First-principles data

crystal, space group, case, functional, remark, average electron effective mass [m0]
Al₂Ca₂S₅, P3̄m1, -, LDA, -, 0.28
SnPb₃Se₂Te₂, R3m, -, GGA-PBEsol, doubtful: the gap is so narrow that the bands may be inverted, 0.11
C₈H₄N₂S₂, P2₁/c, at p = 2 GPa, HSE06+D3(BJ), doubtful, 4.11
CoTaSi, F4̄3m, -, r2SCAN+rVV10, -, 1.48
C₆H₈N₂O₃, C2/c, at p = 1.5 GPa, r2SCAN+D3(BJ), doubtful, 3.93
Li2SnBr6, P-31m, -, LDA+SOC, -, 0.40
AgMgCl₃, P2₁/m, -, AK13, -, 0.72
C6H8Al2O4, P-1, +2% uniaxial strain along [001], rVV10, -, 0.81
CaB₂Se₄, Cccm, -, LAK, -, 0.51
chloranil (C₆Cl₄O₂), -, under biaxial strain of -0.75% in the (001) plane, r2SCAN+D3(BJ), doubtful, 3.61
Mg₃P₂O₈, Cmce, under biaxial strain of +1% in the (001) plane, GGA-PBEsol, -, 0.43
Li2AlGaSe2Te2, P1, -, r²SCAN, doubtful, 0.32
Ca2ZrSnO6, Pmm2, on the lattice of Pb2ZrSnO6, HSE, -, 0.41
Ag₂ScNaCl₆, R3, at p = 3 GPa, r²SCAN, doubtful, 2.88
Zn2GeSn3O6, Cm, -, r²SCAN, -, 0.50
TlLi₂AsS₄, I4̄2m, under biaxial strain of +1% in the (100) plane, GGA-PBEsol, -, 1.87
Al₂SrBaF₁₀, Imm2, -, r²SCAN, -, 0.56
PtNiBa₂O₆, P3m1, -, HSE, -, 2.20
ZnSnS3, R-3, -, BEEF-vdW, -, 0.16
B₆As₅Sb, Cm, under biaxial strain of -2% in the (001) plane, GLLB-SC, -, 0.30
CdPbF₄, P4/mmm, -, r²SCAN, -, 0.48
CdPbSTe, R3m, -, GGA-PBEsol, -, 0.35
C₁₄H₆Mn₂O₆, P1̄, -, r2SCAN+rVV10, doubtful, 5.95
CdCa₂O₃, P3̄m1, -, mBEEF, -, 0.44